Computed values

bare Ru(0001) vs. methylated a-SiO₂ as a SiOCH model (2.8 nm⁻² Si-CH₃, 1.4 nm⁻² OH), initial uptake of tricarbonyl(2,3-dimethylbutadiene)ruthenium after the inhibitor butanal (100 Pa; a layer with a one-molecule gap in each cell wherever it stays), 10 Pa precursor partial pressure / transition-state theory on optB88-vdW//r2SCAN+rVV10 (no better than guessing on published processes) (remark: r2SCAN+rVV10 missed its lab check on sticking probabilities; first steps on ideal surfaces, not a film's selectivity; one patch of a glass that a learned potential made; the limits are for a further step that takes 1 s or no time; the slab may have a lower form; this approach missed its lab check on selectivity; uptake on Ru(0001) may be too high; uptake on SiOCH may be too low) / lower bound on log10 of the ratio of uptake rates, Ru(0001) to SiOCH, at 250 °C: 9.7 / lower bound on log10 of the ratio of uptake rates, Ru(0001) to SiOCH, at 350 °C: 9.0 / upper limit of log10(R_Ru(0001)/R_SiOCH) for uptake at 250 °C: 11.5 / upper limit of log10(R_Ru(0001)/R_SiOCH) for uptake at 350 °C: 11.5